First-principles data

optB88-vdW run on SnInSb (P3m1, no. 156), Zn_In center, substituted fraction x = 1/9 finished: density of states within about 0.4 eV of the Fermi level = 0.438 states/eV per atom
PBEsol run on Nb6CN2 (P-31m) finished: formation energy = -0.9 eV per atom
PBEsol run on Al2InPSb2 (P3m1, no. 156), neutral V_P center, supercell of 54 atoms finished: density of states within about 0.4 eV of the Fermi level = 0.183 states/eV per atom
LDA run on Ni2YGe (P63/mmc, no. 194), (10-10) face, 3.5 Å thick layer finished: work function = 3.5 eV
HISS run on Co2MnScC (P2/m, no. 10) finished: density of states within about 0.4 eV of the Fermi level = 0.142 states/eV per atom, spin polarisation near the Fermi level = 44.57 %, largest spin moment on one atom = 3.249 μB
PET-OMat-S (machine-learned potential) run on PtZr2Si2 (P4/mbm, no. 127) finished: volume = 17 Å³ per atom
PBEsol run on TaMg2N3 (Cmc21, no. 36), (1 0 0) face, 15.2 Å thick layer finished: electron affinity = 2.0 eV
vdW-DF3-opt1 run on In4ZnCdO8 (R3m, no. 160), neutral Cd_Zn center, supercell of 56 atoms finished: calculated widest gap near the Fermi level = 0.340 eV, calculated gap between filled and empty levels = 0.340 eV
PBEsol run on SrMg2P2 (P-3m1), (11-20) surface, 6.4 Å film finished: ionization potential = 4.2 eV
sX-LDA run on InSb2Se (P-1), (010) surface, 20.9 Å film finished: calculated band gap = 1.0 eV
MS1 run on ZnMg2O3 (Ama2, no. 40), (0 1 0) face, 7.9 Å thick layer finished: ionization potential = 5.8 eV
mTASK run on ZrCu2S3, 2D sheet finished: electron affinity = 4.0 eV
r²SCAN run on TaMoS3Se (Cm), F substituting for S (site 1 of 3), 1 in 18 finished: density of states within about 0.4 eV of the Fermi level = 0.429 states/eV per atom
WC run on Zn2OS (I-42d, no. 122), (1 1 0) face, 3.5 Å thick layer finished: ionization potential = 6.3 eV
r²SCAN run on BiMg4Rb4As3 (I4mm, no. 107) finished: formation energy = -0.8 eV per atom
optB88-vdW run on Co3Ru3Ge2Si (P-62m) finished: net magnetic moment = 0.6 μB per atom